Computed values

Calculations on CdHg$_{4}$Se$_{5}$ (Imm2) with PBEsol yield a cell volume per atom of 28.9 Å^3/atom.
Calculations on YNi$_{2}$CAs (Cmcm) with PBE yield a cell volume per atom of 14.0 Å^3/atom.